Computed values

cubic ScTi$_3$N$_4$ (scandium titanium nitride) in Pm$\bar{3}$m, cubic was studied in PBEsol, where its density equals 5.24 g/cm³, its energy above competing phases equals 32 meV/atom and its states at Fermi level equals 0.38 per eV per atom.
orthorhombic W-Co-Pt compound WCoPt in Imm2, orthorhombic was studied in r2SCAN, where its density equals 17.53 g/cm³, its energy above competing phases equals 95 meV/atom, its cohesive energy equals 6.20 eV/atom and its states at Fermi level equals 0.54 per eV per atom.
Within PBEsol, hexagonal Pt-In-Ga compound Pt$_3$InGa$_2$ in P6/mmm, hexagonal is found to have a density of 12.83 g/cm³, an energy above competing phases of 48 meV/atom and a states at Fermi level of 0.29 per eV per atom.
Within r2SCAN, orthorhombic ScHf$_2$Pt$_3$SnGeBi in Imm2, orthorhombic is found to have a density of 12.13 g/cm³, an energy above competing phases of 22 meV/atom and a cohesive energy of 5.85 eV/atom.
cubic La-Al compound La$_3$Al in Pm$\bar{3}$m, cubic was studied in r2SCAN+rVV10, where its density equals 6.06 g/cm³, its cohesive energy equals 4.33 eV/atom and its states at Fermi level equals 1.407 per eV per atom. In the lab, La3Al (Pm-3m) shows a density of 5.576 g/cm³ (cubic, X-ray density).
Within r2SCAN+U, orthorhombic Sr$_6$Mn$_5$O$_{16}$ (strontium manganese oxide) in Cmce, orthorhombic is found to have a density of 5.15 g/cm³ and an energy above competing phases of 13 meV/atom.
Within r2SCAN, orthorhombic HgTa$_2$O$_6$ (mercury tantalum oxide) in Pnma, orthorhombic is found to have a density of 9.14 g/cm³ and a cohesive energy of 6.21 eV/atom.
Within r2SCAN, tetragonal Li$_3$Mn$_4$As$_4$ (lithium manganese arsenide) in P$\bar{4}$2m, tetragonal is found to have a density of 4.21 g/cm³, an energy above competing phases of 61 meV/atom, a cohesive energy of 3.25 eV/atom and a states at Fermi level of 0.40 per eV per atom.